Computed values

| compound | system | method | remark | result |
|---|---|---|---|---|
| silicon | Pt interstitial (Pt_i), charge +1, spin 1/2, about C2h symmetry, nucleus: Si with 4 Si at 2.32 to 2.60 Å and 1 Pt at 2.41 Å, 2.6 Å from the atom with the most spin, mean of 4 alike | DD-PBE0 on HSE06 geometries | probably depends on the cell's size | local spin population from Voronoi analysis 0.023 electrons |
| single molybdenum adatom on Ru(0001) whose surface layer is a quarter Pd | - | GGA-PBEsol | the same calculation in r2SCAN+rVV10 missed its lab check on metal adatoms; the added element's arrangement is assumed | E_ads (vs. isolated atom, negative = bound) -6.206 eV |
| W substituting for Ru at the Σ5 (310)[001] symmetric tilt grain boundary in CsCl-type RuAl | 3.55 solute atoms per nm² | r²SCAN | - | shortest W–Ru interatomic distance 2.52 Å; shortest W–Al interatomic distance 2.63 Å; d_min(W-W) 2.98 Å; expansion normal to the boundary relative to the clean boundary 0.16 Å |
| silicon-doped zinc blende AlN, 12.5% of cation sites, with vacancy compensation on 4.17% of cation sites | no applied stress, one SQS realization with cell contents Al40Si6N48 | r²SCAN+rVV10 | - | ECN(Al) 3.9; average bond length of Al 1.884 Å; ECN(Si) 3.9; average bond length of Si 1.760 Å; ECN(N) 3.8; average bond length of N 1.862 Å |